Calculated properties

At the r2SCAN meta-GGA level, W4Ti (space group I4/m, No. 87) shows an a-axis lattice constant of 7.085 angstrom, a c lattice constant of 3.155 angstrom, a D_calc of 16.42 g cm⁻³, an avg. NN distance r_NN of 2.727 angstrom and a min. internuclear distance of 2.718 angstrom. At the MACE-MPA-0 (machine-learned potential) level, a Sb dopant on a Ge site (9-fold site) in Sr5Ge3 (space group I4/mcm, No. 140) (on 1 of 12 sublattice sites) shows a substitution energy E_sub of -0.65 eV. At the HSE06 hybrid DFT level, the (110) PdIrLa2 surface (space group P4/mmm, No. 123) (5.0-Å-thick slab) (remark: doubtful) shows a density of electronic states g(E) within roughly 0.2 eV on either side of the Fermi level of 0.447 states/eV per atom. According to r2SCAN meta-GGA, a neutral Cu monovacancy in AlCu2Ca (space group P63/mmc, No. 194) (calculated in a cell of 32 atoms) has a density of electronic states g(E) within roughly 0.4 eV on either side of the Fermi level of 0.443 states/eV per atom. According to DFT-LDA, Zn substituting for In (next to 1 As and 3 Sb) in InAl2As2Sb (space group P3m1) (1 in 8) (remark: doubtful: it includes the strain energy of another functional's geometry) has a substitution energy E_sub of -0.43 eV. According to HSE06 hybrid DFT, a Hg dopant on an In site (6-fold site) in ordered In0.5Ga0.5S0.75Te0.25 (space group Pm, No. 6) (on 1 of 8 sublattice sites) has a calculated widest gap in the density of states around E_F of 0.828 eV and a calculated energy gap between occupied and unoccupied states of 0.000 eV. According to DFT (PBEsol), MnZr3Sc3Sb2 (space group P-62m, No. 189) (remark: doubtful: it relaxed to a cell whose proportions differ from the given one's by over 8%) has a density of electronic states g(E) within roughly 0.4 eV on either side of the Fermi level of 1.100 states/eV per atom, a spin polarization ratio near the Fermi energy of 2.46 % and a largest atomic spin magnetic moment of 0.749 Bohr magnetons. At the HSE06 hybrid DFT level, Cu6ScSi2 (space group P4/mmm, No. 123) shows a density of electronic states g(E) within roughly 0.4 eV on either side of the Fermi level of 0.280 states/eV per atom.